{"compound": "Fe2CoMn", "space_group": "P4/mmm", "method": "PBEsol", "formation energy [eV per atom]": 0.03}
{"compound": "hexagonal CuKI3", "space_group": "P63/mmc", "method": "PW91", "remark": "doubtful: it includes the strain energy of another functional's geometry", "formation energy [eV per atom]": -0.70}
{"compound": "orthorhombic ordered W0.5Mo0.5", "space_group": "Cmmm", "method": "r2SCAN", "formation energy [eV per atom]": 0.00}
{"compound": "tetragonal Al2AgTi", "space_group": "P4/mmm", "method": "SevenNet-0 (machine-learned potential)", "formation energy [eV per atom]": -0.27}